Computed values

AlB2N2P [I-4m2], (100) surface, 7.4 Å film
functional: HISS
EA: 3.7 eV

BiGaSe3 [P21/m], (110) surface, 13.9 Å film
functional: SOGGA
EA: 4.6 eV

ZrSrPI [R3m, rhombohedral], (11$\bar{2}$0)-oriented surface, d$_{slab}$ = 4.0 Å
functional: HSE12
EA: 2.4 eV

Sn$_2$BaTe$_3$ [P$\bar{1}$, triclinic], (010)-oriented surface, d$_{slab}$ = 7.0 Å
functional: LDA
EA: 4.6 eV

AgInSeTe [Cc], (010) surface, 13.3 Å film
functional: r²SCAN
EA: 4.4 eV

TaFePb$_2$O$_6$ [I4/m, tetragonal], (100)-oriented surface, d$_{slab}$ = 5.6 Å
functional: r²SCAN
remark: not the ground state
EA: 2.8 eV

Cs$_3$H$_2$F [I4/mmm, tetragonal], (100)-oriented surface, d$_{slab}$ = 10.8 Å
functional: r²SCAN
EA: 0.6 eV

HgPH3 [P21/m], sheet, 3 layers
functional: rVV10
EA: 3.4 eV

CuKTe [P$\bar{6}$m2, hexagonal], (11$\bar{2}$0)-oriented surface, d$_{slab}$ = 19.7 Å
functional: r²SCAN
EA: 2.4 eV

InKGe$_2$O$_6$ [C2/c, monoclinic], (001)-oriented surface, d$_{slab}$ = 8.2 Å
functional: LDA
EA: 5.2 eV

K2MgGeSe4, (100) film, about 12 Å thick (on the ordered crystal's own axes), with S for the outermost Se
functional: HSE
EA: 3.0 eV

NbYN$_2$O [Pmc2$_1$, orthorhombic], (010)-oriented surface, d$_{slab}$ = 12.3 Å
functional: r²SCAN
EA: 3.0 eV

stannite CdAg$_2$GeSe$_4$ [I$\bar{4}$2m, tetragonal], (100)-oriented surface, d$_{slab}$ = 11.7 Å
functional: HSE
EA: 4.9 eV

HgBeS$_2$ [R3m, rhombohedral], (11$\bar{2}$0)-oriented surface, d$_{slab}$ = 5.6 Å
functional: GGA-PBEsol
EA: 4.2 eV

Ga$_4$BNP$_4$ [Cm, monoclinic], (010)-oriented surface, d$_{slab}$ = 7.2 Å
functional: r²SCAN
EA: 4.0 eV

SnPbO$_3$ [R$\bar{3}$c, rhombohedral], (11$\bar{2}$0)-oriented surface, d$_{slab}$ = 8.7 Å
functional: HSE
EA: 3.6 eV